With r2SCAN with spin–orbit coupling, we obtain for holes in SrTa2V2O11 (Cm) a peak τ-scaled power factor σS²/τ at room temperature of 9.8 ×10¹⁰ W/(m K² s), a peak τ-scaled power factor σS²/τ at 600 K of 21 ×10¹⁰ W/(m K² s) and a peak τ-scaled power factor σS²/τ at 900 K of 28 ×10¹⁰ W/(m K² s).